First-principles data

- PbTi2SnO6 (space group P4/mmm), pressure: 1.5 GPa: TPSS directionally averaged hole effective mass (harmonic mean) 0.389 m_0
- Sc5InN6 (space group P2/m): PBE directionally averaged hole effective mass (harmonic mean) 0.443 m_0, shear modulus (VRH average) 135.0 GPa, aggregate Young's modulus Y (VRH) 328.0 GPa, νH 0.215, polycrystalline longitudinal sound velocity 8.631 km s⁻¹